| Formula | Space group | System | experiment | Theory | Remark | Result |
|---|---|---|---|---|---|---|
| Nb7Mo5 | Cmmm, orthorhombic | V_Mo× (next to 8 Nb), 24-atom cell | - | PBEsol | - | density of states within about 0.4 eV of the Fermi level 0.861 states/eV per atom |
| η-Fe5Si3 | - | - | ordered moment 1.05 μB (D8_8 (Mn5Si3 type), for Fe, 0 K, 4d site) | PBEsol | - | density of states within about 0.4 eV of the Fermi level 0.917 states/eV per atom; spin polarisation near the Fermi level -30.73 %; largest spin moment on one atom 1.695 μB |
| Mg9AlPd4Cu2 | Cm, monoclinic | middle pair | - | rMS-RPBEl | - | density of states within about 0.4 eV of the Fermi level 0.334 states/eV per atom |
| TaCo2B4 | Immm, orthorhombic | - | - | PBEsol | - | density of states within about 0.4 eV of the Fermi level 0.339 states/eV per atom |
| MnIrPt2 | P4/mmm, tetragonal | - | - | r2SCAN+rVV10 | - | density of states within about 0.4 eV of the Fermi level 0.757 states/eV per atom; largest spin moment on one atom 3.945 μB |
| Ti2Ir2Sn | P4/mbm, tetragonal | V_Ir×, 30-atom cell | - | HSE12s | - | density of states within about 0.4 eV of the Fermi level 0.318 states/eV per atom |
| Ca3PdGa3Ge2 | P31m, trigonal | Ge_Pd×, 54-atom cell | - | HSE06 | - | density of states within about 0.4 eV of the Fermi level 0.200 states/eV per atom |
| In3AsSb2 | Cm | neutral In-on-As antisite (5-fold site), 24-atom cell | - | PBEsol | - | density of states within about 0.4 eV of the Fermi level 0.383 states/eV per atom |
| Y9Cu2Pd22Au3 | P1, triclinic | close pair | - | PBEsol | - | density of states within about 0.4 eV of the Fermi level 0.442 states/eV per atom; interaction energy of the pair (negative for attraction) 0.097 eV |
| TiNbMo2 | P4/mmm | Ag substituting for Mo, 1 in 16 | - | r2SCAN-L | - | density of states within about 0.4 eV of the Fermi level 1.099 states/eV per atom |
| TaW2Mo5 | I4/mmm | - | - | PBEsol | - | density of states within about 0.4 eV of the Fermi level 0.488 states/eV per atom |
| ZrPt6Ag | P4/mmm, tetragonal | Zn_Pt (next to 4 Ag and 8 Pt), 16.7% Zn | - | HSE06 | - | density of states within about 0.4 eV of the Fermi level 0.261 states/eV per atom |
| YAlSn2 | P4/mmm, tetragonal | H_i×, 32-atom cell | - | r2SCAN+D3(BJ)-ATM | - | density of states within about 0.4 eV of the Fermi level 0.406 states/eV per atom |
| WHfTiS6 | P312 | - | - | r2SCAN | - | density of states within about 0.4 eV of the Fermi level 0.430 states/eV per atom; spin polarisation near the Fermi level 3.79 %; largest spin moment on one atom 0.743 μB |
| Zr5TaRu8Ga2 | P2/m | - | - | PBEsol | - | density of states within about 0.4 eV of the Fermi level 0.288 states/eV per atom; energy of mixing from Zr3Ru4Ga and Ta3Ru4Ga in the R-3m structure -30.09 meV/atom |
| La5IrGa2 | Pbam, orthorhombic | - | - | SOGGA | - | density of states within about 0.4 eV of the Fermi level 1.112 states/eV per atom |
| InCu3O2 | Ibam, orthorhombic | V_Cu× (site 1 of 2), 36-atom cell | - | r2SCAN | - | density of states within about 0.4 eV of the Fermi level 0.211 states/eV per atom |
| Nb4N5 | I4/m, tetragonal | - | - | r2SCAN | - | density of states within about 0.4 eV of the Fermi level 0.222 states/eV per atom |
| W3Mo4 | I4/mmm, tetragonal | - | - | SCAN+rVV10 | - | density of states within about 0.4 eV of the Fermi level 0.520 states/eV per atom |
| ScCu5 | F-43m, cubic | V_Sc×, 48-atom cell | - | PBEsol | - | density of states within about 0.4 eV of the Fermi level 0.530 states/eV per atom |
| copper germanium telluride | Cm, monoclinic | Pb_Ge, 1 in 5 | - | r2SCAN | - | density of states within about 0.4 eV of the Fermi level 0.247 states/eV per atom |
| Ti4VC2N3 | R3m | S substituting for N (site 3 of 3), 1 in 12 | - | HSE06 | - | density of states within about 0.4 eV of the Fermi level 0.294 states/eV per atom |
| Mg2ZrAu2Ga2 | C2/m | - | - | r2SCAN | - | density of states within about 0.4 eV of the Fermi level 0.396 states/eV per atom |
| Pt5Zn2Al | Pbam | Pd substituting for Pt (next to 1 Al, 7 Pt and 4 Zn), 1 in 20 | - | PBEsol | - | density of states within about 0.4 eV of the Fermi level 0.381 states/eV per atom |
| Hf3PTe3 | P21/m, monoclinic | - | - | HISS | - | density of states within about 0.4 eV of the Fermi level 0.273 states/eV per atom |
| Hf3Pt4Si4 | C2/m, monoclinic | - | - | r2SCAN | - | density of states within about 0.4 eV of the Fermi level 0.282 states/eV per atom |
| Sc6PtP2Se3 | P-1 | neutral Pt-on-P antisite, 36-atom cell | - | r2SCAN | - | density of states within about 0.4 eV of the Fermi level 0.494 states/eV per atom |
| ScVPd14 | P4/mmm, tetragonal | Vac_Pd× (site 4 of 5), 32-atom cell | - | r2SCAN+rVV10 | - | density of states within about 0.4 eV of the Fermi level 1.044 states/eV per atom; spin polarisation near the Fermi level 17.05 %; net spin moment of the cell 2.53 μB; largest spin moment on one atom 1.676 μB |
| TaSn2S3Se3 | Cm, monoclinic | - | - | HSE06+D3(BJ) | doubtful: the average over energy may be far from the value at the Fermi level itself, and can even change the other way | density of states within about 0.4 eV of the Fermi level 0.131 states/eV per atom |
| L21 TaCo2Al | - | Sr_Ta, 1 in 8 | - | rev-vdW-DF2 | - | density of states within about 0.4 eV of the Fermi level 0.605 states/eV per atom; spin polarisation near the Fermi level 9.63 %; net spin moment of the cell 12.19 μB; largest spin moment on one atom 0.870 μB |
| ZrFe3B2 | P6/mmm, hexagonal | - | - | SOGGA | - | density of states within about 0.4 eV of the Fermi level 0.788 states/eV per atom; spin polarisation near the Fermi level -44.15 %; largest spin moment on one atom 1.195 μB |
| Si5C | P-4m2, tetragonal | B_C, 1 in 8 | - | r2SCAN | - | density of states within about 0.4 eV of the Fermi level 0.076 states/eV per atom |